Calculated properties

Na4Au2AsP (space group Amm2) | r2SCAN shifted to the HSE06 gap | α_dir(589 nm): 23 per μm
Pb₃Te₂Cl₂ (space group C2/m) | r2SCAN+rVV10 shifted to the HSE06 gap | α_dir(589 nm): 4.2 per μm
cubic Mo₄GaSe₈ | r2SCAN shifted to the HSE06 gap | α_dir(589 nm): 4.2 per μm | theoretical maximum power conversion efficiency of a 0.5 μm thick solar cell from direct absorption: 21.7 %
Pa₂SeBr₈ (space group C2/m) | r2SCAN+rVV10 shifted to the HSE06 gap | α_dir(589 nm): 8.3 per μm
Mn₂Na₂Cl₇ (space group C2/m) | r2SCAN+U+rVV10 shifted to the HSE06 gap | α_dir(589 nm): 11 per μm
C₁₉H₂₀INO₃ (space group P1) | r2SCAN+rVV10 shifted to the HSE06 gap | α_dir(589 nm): 24 per μm
NaPSe4 (space group Ama2) | r2SCAN+rVV10 shifted to the HSE06 gap | α_dir(589 nm): 31 per μm
SiTe (silicon monotelluride) (space group Cmc2₁) | r2SCAN+rVV10 shifted to the HSE06 gap | α_dir(589 nm): 18 per μm
CrMg₂BaH₈ (space group P-3m1) | r2SCAN shifted to the HSE06 gap | α_dir(589 nm): 11 per μm
NiSn3F9 (space group Cc) | r2SCAN+U shifted to the HSE06 gap | α_dir(589 nm): 0.40 per μm
Y₂SiCl₂ (space group P-3m1) | r2SCAN+rVV10 shifted to the HSE06 gap | α_dir(589 nm): 36 per μm
MnCuFr₂Cl₆ (space group I4/mmm) | r2SCAN+U+rVV10 shifted to the HSE06 gap | α_dir(589 nm): 14 per μm